First-principles data

[r2SCAN] Ag3AlIn2Te6 (space group C2): formation energy per atom = -0.38 eV/atom
[r2SCAN] PbB2ZrS5O (space group P1) (remark: doubtful): hole conductivity effective mass (directional harmonic mean) = 0.912 mₑ
[PBEsol] InAl5AsSb5 (space group P3m1), +1.5% biaxial strain in the (11-20) plane (remark: without LO-TO splitting): top zone-centre optical mode = 344 1/cm
[MACE-MPA-0 (machine-learned potential)] MgCo2B2 (space group I4/mmm): K0 = 166 GPa
[r2SCAN+rVV10] Hg4Se3Te (space group R-3m): computed bandgap energy = 0.00 eV
[PBEsol+DMFT] ZrNiSb (space group P6_3mc): largest screened d-shell local moment in the paramagnetic phase = 0.022 μB, max. instantaneous d moment = 0.958 μB, quasiparticle mass enhancement = 1.081
[HSE06] wurtzite ZnS (space group P63mc), +2.25% shear strain between [0001] and [1-100]: computed bandgap energy = 3.43 eV [observed: unstrained ZnS (2H, P63mc): band gap = 3.91 eV (2 K, gap at Gamma)]
[r2SCAN] Zn3Ga2Se6 (space group R3), +2% uniaxial strain along [0001]: length of lattice vector a = 6.840 Å, c-axis length = 19.75 Å, density ρ = 5.040 g/cm³, mean nearest-neighbour distance = 2.414 Å, shortest Se–X distance (X in the first shell) = 2.373 Å, longest center-to-vertex distance in the Se coordination polyhedron = 2.520 Å